r²SCAN+D3(BJ)-ATM predicts that a neutral As vacancy (site 1 of 3) in orthorhombic Ga3PAs2 [C222, #21] (24 atoms per supercell, pure elements as reference) has a formation energy of 3.62 eV.
optB88-vdW gives neutral Li in an interstitial position in monoclinic strontium calcium orthosilicate [P2_1/m, #11] (28 atoms per supercell, pure elements as reference) (remark: doubtful: it includes the strain energy of another functional's geometry) a formation energy of 1.26 eV.
HSE06 gives a neutral Ca vacancy in tetragonal Sr2CaAg2 [P4/mbm, #127] (30 atoms per supercell, pure elements as reference) (remark: doubtful: it includes the strain energy of another functional's geometry) a formation energy of 0.78 eV.
PBEsol+D3(BJ) gives a neutral Cd vacancy in tetragonal ordered Mg0.5Cd0.5S [P-4m2, #115] (32 atoms per supercell, pure elements as reference) (remark: doubtful: it includes the strain energy of another functional's geometry) a formation energy of 4.74 eV.
PBEsol gives a neutral Bi vacancy in BaCuBi [P-6m2] (24-atom cell, from the pure elements) a formation energy of 3.16 eV.
HSE06+D3(BJ) gives a neutral Sn vacancy (site 3 of 3) in monoclinic Sn3PtS5Te3 [Cm, #8] (24 atoms per supercell, pure elements as reference) (remark: doubtful: it includes the strain energy of another functional's geometry) a formation energy of 2.20 eV.
LDA predicts that a neutral Nb vacancy in tetragonal TaNb2Si2 [P4/mbm, #127] (30 atoms per supercell, pure elements as reference) has a formation energy of 2.52 eV.
SevenNet-0 (machine-learned potential) predicts that the neutral P self-interstitial in triclinic In6AlP5Sb2 [P1, #1] (28 atoms per supercell, pure elements as reference) has a formation energy of 1.50 eV.
PET-OMat-S (machine-learned potential) gives a neutral Mn vacancy in MnGaAl [P42/mmc] (24-atom cell, from the pure elements) a formation energy of 1.31 eV.
PBEsol predicts that neutral O in an interstitial position in tetragonal Co3Ga2Al [P4/mmm, #123] (24 atoms per supercell, pure elements as reference) has a formation energy of 0.18 eV.
mBEEF predicts that a neutral Si-on-Fe antisite in trigonal Fe2Si3 [P-3m1, #164] (in the silicon-rich limit, using a cell of 30 atoms) (remark: doubtful: it includes the strain energy of another functional's geometry) has a formation energy of 0.66 eV.
r²SCAN gives a neutral Se-on-Cu antisite in orthorhombic Cu2SiSe3 [Imm2, #44] (30 atoms per supercell, pure elements as reference) a formation energy of 2.09 eV.
rVV10 predicts that a neutral S vacancy (site 1 of 2) in triclinic VS2N3Br2 [P-1, #2] (32 atoms per supercell, pure elements as reference) has a formation energy of -0.23 eV.
PBEsol gives a neutral P vacancy (site 1 of 2) in orthorhombic ordered Sn0.5Ge0.5InP2 [Fmm2, #42] (32 atoms per supercell, pure elements as reference) (remark: doubtful) a formation energy of 0.35 eV.
HSE06 predicts that a neutral K vacancy in rhombohedral KScSeTe [R3m, #160] (28 atoms per supercell, pure elements as reference) (remark: doubtful: it includes the strain energy of another functional's geometry) has a formation energy of 2.56 eV.
r²SCAN gives the neutral N self-interstitial in tetragonal Ti2CrCN2 [I4mm, #107] (30 atoms per supercell, pure elements as reference) (remark: not the ground state) a formation energy of 3.43 eV.
PET-OMat-S (machine-learned potential) predicts that a neutral Zr vacancy (20-fold site) in Zr3Pd2Zn7 [C2/m] (36-atom cell, from the pure elements) has a formation energy of 3.24 eV.
SevenNet-0 (machine-learned potential) predicts that neutral B in an interstitial position in tetragonal CrPd14Ag [P4/mmm, #123] (32 atoms per supercell, pure elements as reference) has a formation energy of -1.05 eV.
LDA gives a neutral N vacancy (site 4 of 6) in trigonal ScAl2N3 [P3m1, #156] (48 atoms per supercell, pure elements as reference) (remark: doubtful: it includes the strain energy of another functional's geometry) a formation energy of 5.74 eV.
MACE-MPA-0 (machine-learned potential) predicts that a neutral O vacancy (site 1 of 4) in monoclinic ZnAl4O7 [C2/c, #15] (48 atoms per supercell, pure elements as reference) has a formation energy of 6.92 eV.
HSE06 predicts that a neutral In vacancy (next to 1 S and 3 Te) in monoclinic ordered InGaS0.5Te2.5 [Cm, #8] (30 atoms per supercell, pure elements as reference) (remark: doubtful: it includes the strain energy of another functional's geometry) has a formation energy of 2.00 eV.
rev-vdW-DF2 gives a neutral Se vacancy in CaSeO4 [I41/a] (24-atom cell, from the pure elements) (remark: doubtful: it includes the strain energy of another functional's geometry) a formation energy of 6.15 eV.
PBEsol gives a neutral Sr vacancy in tetragonal SrIrSi [P4/nmm, #129] (24 atoms per supercell, pure elements as reference) a formation energy of 2.50 eV.
rev-vdW-DF2 predicts that a neutral Ni vacancy (site 1 of 3) in monoclinic RhNi3Ge4 [Pm, #6] (32 atoms per supercell, pure elements as reference) (remark: doubtful: it includes the strain energy of another functional's geometry) has a formation energy of 1.26 eV.